Formula & Symmetry & Theory & Heat of formation [eV atom⁻¹] \\
\hline
cubic CaTiSe3 & Pm-3m & r2SCAN meta-GGA & -1.33 \\